amorphous SiO2 surface with 4.1 OH nm⁻², etch step (*O)3Si(OH) + H2O(g) + H2O(g) → (*O)2Si(OH)2 + *OH + H2O(g) (H2O breaking the Si-O back bond, with a second H2O as the proton's relay), at one SiO₄ unit with initial-state Si–O distances of 1.59, 1.61, 1.64 and 1.65 Å, lateral cell area 1.45 nm² by r2SCAN+rVV10 (remark: one patch of a glass that a learned potential made; one site of one small amorphous model; the surface is metastable, as it has a lower form) => lower bound on the transition state's imaginary frequency 406 cm-1
amorphous indium gallium zinc oxide with an atomic ratio of In:Ga:Zn = 4:1:1, In atom (bonded to 6 O; 3.28 Å from the defect) at an O vacancy holding one H (charge -1; as H on metal; the missing O was bonded to 2 In and 1 Ga; nearest metals In at 1.7 Å, In at 1.8 Å, In at 2.1 Å, In at 3.0 Å and In at 3.6 Å) by HSE06 on r2SCAN geometries (remark: such values missed their lab check, which had only other elements; a learned potential made the glass; it may ionize in a larger cell; metals trap two of the electrons, and in HSE06 such forms are almost never as stable as charge +1; the sign means little, as η is near 1) => quadrupole coupling C_Q of ¹¹⁵In 226 MHz